DFT results

Within r²SCAN+U, cubic In$_2$O$_7$V$_2$ (Fd$\bar{3}$m) is found to have a G-modulus of 66 GPa and a tensile modulus of 179 GPa.
tetragonal Hf$_2$OZr$_2$ (P4/mmm) was studied in DFT-LDA, where its G-modulus equals 78 GPa and its tensile modulus equals 199 GPa.
Within DFT (r2SCAN), Mg6PtAg5 (Cmmm) is found to have a G-modulus of 32 GPa and a tensile modulus of 85 GPa.
Within DFT (r2SCAN), hexagonal Bi$_2$Sc$_3$Te (P6$_3$/mmc) is found to have a G-modulus of 38 GPa and a tensile modulus of 95 GPa.
Within DFT (r2SCAN), orthorhombic PdSnTm (Pnma) is found to have a G-modulus of 40 GPa and a tensile modulus of 106 GPa.
Sc4AgIn3 (Im-3m) was studied in DFT (r2SCAN), where its G-modulus equals 28 GPa and its tensile modulus equals 75 GPa.
MgNi3Rh3P4 (P-6m2) was studied in DFT (PBEsol), where its G-modulus equals 68 GPa and its tensile modulus equals 185 GPa.
Within DFT (r2SCAN), YVO3 (Pnma) is found to have a G-modulus of 92 GPa and a tensile modulus of 239 GPa.
LaCuO3 (R-3c) was studied in r²SCAN+rVV10, where its G-modulus equals 68 GPa and its tensile modulus equals 181 GPa.
rhombohedral Ge$_2$Mo$_3$V$_3$ (R32) was studied in DFT (r2SCAN), where its G-modulus equals 126 GPa and its tensile modulus equals 320 GPa.
tetragonal Cl$_4$I$_2$K$_2$Te (I4/m) was studied in r²SCAN+rVV10, where its G-modulus equals 7 GPa and its tensile modulus equals 17 GPa.
monoclinic Cl$_{12}$Li$_2$Pb$_5$ (C2/m) was studied in r²SCAN+rVV10, where its G-modulus equals 11 GPa and its tensile modulus equals 30 GPa.